Calculated properties

## (100) face of ZnCl2 in the δ phase, ligand transfer Cl* + Hacac → acac* + HCl, which hands acac to a top Zn atom (originally bonded to 4 Cl), 1.82 nm² supercell
rev-vdW-DF2//r2SCAN+rVV10 results
remark: r2SCAN+rVV10 missed its lab check on barriers; a lower path may exist; the product has a lower form
overall barrier (largest rise from any state to a later one, desorption included): 1.52 eV

## CH3CHOH/Pt(111)
optB88-vdW//rev-vdW-DF2 results
remark: the same calculation in rev-vdW-DF2 missed its lab check
formation energy (against CH4(g), H2O(g) and H2(g)): 1.10 eV

## rutile MgF2 (space group P42/mnm), Se on F's site
hybrid DFT (HSE06) results
distance from the Se atom to its nearest neighbour, F (charge +2): 1.96 Å
displacement of the Se atom from the lattice site (charge +2): 1.46 Å
distance from the Se atom to its nearest neighbour, F (charge +1): 2.43 Å
displacement of the Se atom from the lattice site (charge +1): 0.68 Å
distance from the Se atom to its nearest neighbour, Mg (charge 0): 2.35 Å
displacement of the Se atom from the lattice site (charge 0): 0.13 Å

## monoclinic HfO2 (space group P21/c), Lu on Hf's site next to Zr on Hf's site, charge +1, spin 1, about C1 symmetry, nucleus: O with 3 Hf at 2.04 to 2.17 Å, 2.61 Å from the atom with the most spin
hybrid DFT (HSE06) results
isotropic ¹⁷O hyperfine coupling a: -8.66 MHz
axial ¹⁷O hyperfine coupling b (A∥ = a + 2b): -9.22 MHz
quadrupole coupling eQVzz/h of ¹⁷O: -1.91 MHz
field-gradient asymmetry η: 0.51
net spin on the atom (in its Voronoi cell): 0.108 electrons
net s spin on the atom (in its PAW sphere): 0.003 electrons

## HZO (space group Pc), Ag_Hf, polar orthorhombic phase, Hf and Zr in alternate (001) planes, charge +1, spin 1, about C1 symmetry, nucleus: O with 2 Zr at 2.10 to 2.11 Å, 1 O at 2.19 Å and 1 Hf at 2.67 Å, 4.67 Å from the atom with the most spin
r2SCAN on HSE06 geometries results
remark: a lower, rearranged state exists; in a test radical the isotropic part was over 25% off the all-electron value
isotropic ¹⁷O hyperfine coupling a: -38.1 MHz
axial ¹⁷O hyperfine coupling b (A∥ = a + 2b): -43.2 MHz

## boundary diffusion of Mn in fcc Cu along the Σ11 (332)[1-10] symmetric tilt boundary
DFT-PBEsol results
remark: the same calculation in r2SCAN missed its lab check
segregation energy from its most stable site in bulk Cu (negative if bound): -0.15 eV

## rutile GeO2 (space group P42/mnm), Sb on Ge's site next to Si on Ge's site, charge +1, atom: O with 1 Si at 1.81 Å, 1 Ge at 1.96 Å and 1 Sb at 1.96 Å, 1.8 Å from the defect
PBEsol ΔSCF on r2SCAN geometries results
remark: such values missed their lab check
core-level O 1s binding-energy shift (relative to the perfect crystal): 0.67 eV

## Al(EtCp)I2 adsorbed on Al-terminated Ni2Al3(10-11)
rev-vdW-DF2 results
remark: an adsorbate's ring lies on the surface, and has nearly left its metal; some starts fell apart, so it may be short-lived
zero-point energy change on adsorption: -0.09 eV
net Bader charge on the adsorbate: -2.27 e
work function change on adsorption (one adsorbate per 1.93 nm²): 0.01 eV
highest harmonic wavenumber of the adsorbate: 3033 cm-1

## amorphous Ga-Zn mixed oxide with a molar Ga-to-Zn ratio of 1:5, O atom (bonded to 1 Ga and 3 Zn; 2.77 Å from the defect) at an O vacancy holding two H (charge +2; as one H on metal and a hydroxyl; the missing O was bonded to 2 Ga and 1 Zn; nearest metals Ga at 1.7 Å, Zn at 2.0 Å, Ga at 2.9 Å, Zn at 3.0 Å and Ga at 3.3 Å)
DFT (r2SCAN) results
remark: such values missed their lab check; a learned potential made the glass; the sign means little, as η is near 1
quadrupole coupling C_Q of ¹⁷O: -2.11 MHz
field-gradient asymmetry η: 0.95

## clean AlN(10-10), ordered monolayer of the phosphonic acid C4H11O3P (R-PO(OH)2 → RPO3H* + H*, R = butyl, H* on a surface anion), molecules packed at 3.24 per nm², 1 to a cell
rev-vdW-DF2 results
remark: this kind of calculation missed its lab check; protons moved, so the layer isn't quite the equation's product
monolayer thickness (from the uncoated surface's top atom to the molecules', not counting H): 5.6 Å

## a-InGaZnO (In:Ga:Zn = 2:3:1), O atom (bonded to 2 In and 1 Ga; 2.78 Å from the defect) at an O vacancy (charge 0; the missing O was bonded to 2 In, 1 Ga and 1 Zn; nearest metals In at 1.9 Å, Ga at 2.2 Å, Zn at 2.4 Å, In at 2.8 Å and Ga at 3.5 Å)
HSE06 on r2SCAN geometries results
remark: such values missed their lab check; a learned potential made the glass
quadrupole coupling C_Q of ¹⁷O: 5.29 MHz

## aqueous peroxyacetic-acid/HF oxidation of the Ge-Si bond in GeH3-SiH3 (a SiGe cluster model), 3 additional explicit water molecules, 1 M preassociated etchant, single-step oxidation
PBE0-D3(BJ)/SMD//B3LYP-D4 results
remark: this method missed its lab check; ωB97M-V's barriers for Ge and SiGe are far above those from measured etch rates
Gibbs energy barrier at 25 °C (largest rise from the reactants or any minimum reached first): 104.1 kJ/mol
log10 of the Eyring rate per bond in s⁻¹ (25 °C, 1 mol/L of preassociated etchant): -5.4